## WF6/TaC(100) adsorption system with a bare substrate, adsorbed as the whole molecule, 0.78 per square nanometre
rev-vdW-DF2 results
shortest bond from adsorbate W to surface C: 2.08 Å